GW (G₀W₀@PBEsol) predicts that titanium orthosilicate (TiSiO4) [F-43m] has a calculated direct gap Eg,dir of 7.263 eV. PBE gives ZnHgSeTe [R3m] (uniaxial strain ∥ [11-20]: -1%) (remark: without LO-TO splitting) a maximum zone-center phonon frequency (no LO-TO splitting) of 193 cm^-1.